First-principles data

| Formula | Space group | Theory | Reciprocal of the direction-averaged inverse hole effective mass [m_e] |
|---|---|---|---|
| rubidium azide | #123 | DFT-LDA | 1.706 |